First-principles data

The band of the bend of OH bonded to Si (mixed with the motion of the slab's own bonds; Si-O stretch of OH bonded to Si; 2 modes per cell) at the reacting site before the step O-HfCl3* + H2O → O-HfCl2(OH)* + HCl (earlier: HfCl4 binds at O-H and loses Cl as HCl) on Q³ α-cristobalite SiO₂(101) surface (4.9 SiOH nm⁻²) (supercell cross-section 1.6 nm²) was studied in PBEsol (remark: not checked against measurements; less sure, as it couples to atoms that were held; rough, from few k-points), where its infrared band strength per cell, summed over the two in-plane axes equals 390 km/mol.